DFT results

According to ωB97X-D3(BJ), gaseous MoOS⁺ (doublet, cation of: oxosulfidomolybdenum) has a harmonic wavenumber (mode 1 of 3 in ascending order) of 303 cm-1, a harmonic wavenumber (mode 2 of 3 in ascending order) of 578 cm-1 and a harmonic wavenumber (mode 3 of 3 in ascending order) of 1118 cm-1.
According to binary-encounter-Bethe (BEB) theory on Hartree-Fock orbitals with an ωB97M-V threshold, gaseous CCl2Br2 (name: dibromodichloromethane) (remark: not checked against measurements) has an electron-impact ionization rate coefficient (Maxwellian electrons, kT = 2 eV) of 3e-16 m³/s, an electron-impact ionization rate coefficient (Maxwellian electrons, kT = 3 eV) of 2.8e-15 m³/s, an electron-impact ionization rate coefficient (Maxwellian electrons, kT = 5 eV) of 2e-14 m³/s and an electron-impact ionization rate coefficient (Maxwellian electrons, kT = 10 eV) of 1.1e-13 m³/s.
At the r²SCAN level, an O atom (bonded to 2 In, 1 Ga and 1 Zn; 3.90 Å from the defect) at an O vacancy (charge +2; the missing O was bonded to 2 In and 2 Ga; nearest metals Ga at 2.0 Å, Ga at 2.3 Å, In at 2.5 Å, In at 2.5 Å and Ga at 3.0 Å) in amorphous InGaZnO4 (cooled at 3 K/ps) (remark: not checked against measurements; a learned potential made the glass; without the cell's charged background, about 0.2 eV higher per unit of positive charge; with the core hole its sign may differ) shows an initial-state O 1s binding-energy shift (relative to its element's mean in the defect-free film) of 0.58 eV and an initial-state O 1s binding-energy shift (relative to the same atom without the defect) of 0.49 eV.
At the scalar-relativistic MP2 level, an isolated neutral K–In atom pair (lowest-lying state found, measured from the free-atom dissociation limit) (remark: not checked against measurements) shows an interaction energy (1.3 Å apart) of 48.42 eV, an interaction energy (1.4 Å apart) of 33.87 eV, an interaction energy (1.5 Å apart) of 23.85 eV, an interaction energy (1.6 Å apart) of 16.92 eV, an interaction energy (1.8 Å apart) of 8.712 eV and an interaction energy (2 Å apart) of 4.542 eV.
According to r²SCAN on r²SCAN+rVV10 geometries, a Mo atom (in ClMoO2; bonded to 2 O and Cl, and to 2 O of the surface) of the adsorbed product of the step MoO2Cl2 → MoO2Cl* + Cl* on bare β-Ga2O3(010) (coverage 0.73 per nm²) (remark: the surface is metastable, as it has a lower form; the product may have lower forms) has a Bader charge of Mo (ground state) of 2.66 e.
At the scalar-relativistic ωB97M-V level, an isolated neutral Tc–Au atom pair (classical trajectories on the repulsive branch of the lowest potential curve found, at the stated c.m. energy) (remark: not checked against measurements) shows a momentum-transfer cross section (at 100 eV) of 5.18 Å², a momentum-transfer cross section (at 300 eV) of 3.42 Å², a momentum-transfer cross section (at 1000 eV) of 2.03 Å² and a momentum-transfer cross section (at 3000 eV) of 1.14 Å².
At the LDA level, polar orthorhombic (Pca21) ZrO2 with La on 12.5% of the cation sites and Nb on 12.5% of the cation sites (stress-free, one quasi-random Zr24La4Nb4O64 cell) (remark: not checked against measurements; uncertain, as one strain is very soft) shows a Hill bulk modulus of 182 GPa and a Hill shear modulus of 81 GPa.
According to RPBE on rescaled rev-vdW-DF2 geometries, substitutional Ni at a top-layer Si site of the Si-terminated Mo$_{3}$Si(110) surface (remark: the same calculation in rev-vdW-DF2 missed its lab check on pure metals) has a substitution energy (Ni taken from ferromagnetic solid Ni, Si returned to solid Si) of 1.77 eV and a segregation energy (from the like site 3.2 Å deep, negative if this site is favored) of 0.72 eV.
According to r²SCAN+rVV10, a shorted capacitor of tetragonal (P4mm) BaTiO3 (001) between Pd(001) electrodes (17 cation planes thick, ending in BaO, fcc Pd strained to fit the film, abrupt single-domain model) (remark: not checked against measurements) has an out-of-plane polarization in the film's middle as a share of the bulk's of 92 %.
At the transition-state theory on optB88-vdW//r²SCAN+rVV10 level, the reaction Ru(EtCp)(NC4H4) → Ru(EtCp)* + NC4H4* (Ru(EtCp)(NC4H4) = (ethylcyclopentadienyl)(pyrrolyl)ruthenium) at a full inhibitor layer of bis(dimethylamino)dimethylsilane (bound by SiMe2(NMe2)2 → SiC6H17N2* + ½ H2; 1.9 per nm²), less one molecule per cell, on Ru(0001) (clean surface) (10 Pa gas pressure, 1.57 nm² cell) (remark: not checked against measurements; an unconfirmed saddle; with estimated vibrations) shows a log10 of the net rate per site in s⁻¹, ignoring competing reactions (150 °C) of -3.8, a log10 of the net rate per site in s⁻¹, ignoring competing reactions (250 °C) of -0.6 and a log10 of the net rate per site in s⁻¹, ignoring competing reactions (350 °C) of 0.6.
According to optB88-vdW//rev-vdW-DF2, the surface reaction Ta(NH)Cl* → TaCl* + NH* on the N termination of ε-phase TaN(10$\bar{1}$1) (remark: the same calculation in rev-vdW-DF2 missed its lab check; the saddle has no imaginary mode on a rigid slab) has an activation barrier from the adsorbed reactant of 0.79 eV.
According to transition-state theory on rev-vdW-DF2//r²SCAN+rVV10, the reaction Si2H6(g) → SiH3* + SiH3* (dissociative adsorption; the two halves go to facing atoms of two dimer rows) at whichever two nearby dimer atoms give the lowest path (bare Si and bare Si) on clean Si(001)-2×1, calculated in a cell of four dimers (1.18 nm² cell) (remark: r2SCAN+rVV10 missed its lab check on barriers; a spin crossing wasn't calculated; a state with two lone dangling bonds may have a lower, spin-polarized form) has a log10 of the rate of crossing the barrier in s⁻¹ (from the gas at 1 Torr, per free site, 400 °C) of 2.3, a log10 of the rate of crossing the barrier in s⁻¹ (from the gas at 1 Torr, per free site, 600 °C) of 2.3, a log10 of the rate of crossing the barrier in s⁻¹ (from the gas at 1 Torr, per free site, 800 °C) of 2.3, a log10 of the rate of crossing the barrier in s⁻¹ (from the gas at 1 Torr, per free site, 1000 °C) of 2.3, a log10 of the rate constant of crossing the barrier in s⁻¹ (from the adsorbed state, 400 °C) of 9.0 and a log10 of the rate constant of crossing the barrier in s⁻¹ (from the adsorbed state, 600 °C) of 9.8.
At the rev-vdW-DF2 on r²SCAN+rVV10 geometries level, the reaction Si-O + NH3 → Si-NH2 + H-O of one molecule with one Si-O bond in amorphous Si$_{36}$O$_{75}$H$_{6}$ cell representing SiO$_{2}$ with one OH per six silicon atoms (single typical site: bond length 1.61 Å, Si under attack with 4 O neighbors, departing O with 2 Si neighbors and a bond angle of 134°) (remark: not checked against measurements; the glass is a bond-switching model) shows an energy of the molecule beside the bond before it reacts (relative to the free gas and the empty glass) of -0.33 eV.
According to r²SCAN, the 3-layer microtwin on (111) in BeTe in F$\bar{4}$3m (for the two interfaces together) (remark: not checked against measurements) has a fault energy of 23.4 mJ/m² and a fault energy before relaxation of 25.3 mJ/m².
According to ωB97M-V//r²SCAN+rVV10, the reaction O-[C3H9Si]* + HfCl4 → O-HfCl3* + [C3H9Si]Cl at a full inhibitor layer of (dimethylamino)trimethylsilane (bound by SiMe3(NMe2) + H* → SiC3H9* + C2H7N; 3.9 per nm²) on amorphous Ta$_{2}$O$_{5}$ surface with an OH density of 4.7 nm⁻² (1.27 nm² supercell) (remark: not checked against measurements; one patch of a glass that a learned potential made; the slab has a lower form) has a reaction energy (from the separated reactants to the adsorbed products) of 0.49 eV and a reaction energy (from the separated reactants to the separated products) of 0.13 eV.
At the r²SCAN-D4//PBE0-D3(BJ) level, the gas-phase reaction S(NMe2)2 → SH(NMe2) + MeN=CH2 (remark: not checked against measurements) shows a reaction enthalpy at 298 K of 65.7 kJ/mol.